[PBEsol + transition-state theory with r2SCAN vibrations] VSi2 (vanadium disilicide) in P6_222, 0.2 at.% excess V (remark: the same calculation in r2SCAN missed its lab check on diffusion in compounds; leaves out a mechanism that could be faster; a lower path may exist): Arrhenius activation energy of the c-axis mass-transport diffusion coefficient of complete formula units (not a tracer coefficient) at 300 °C = 5.51 eV, base-10 logarithm of the formula-unit diffusion coefficient for net, non-tracer transport parallel to c, in cm²/s, at 100 °C = -74.5, base-10 logarithm of the formula-unit diffusion coefficient for net, non-tracer transport parallel to c, in cm²/s, at 300 °C = -48.5, base-10 logarithm of the formula-unit diffusion coefficient for net, non-tracer transport parallel to c, in cm²/s, at 400 °C = -41.3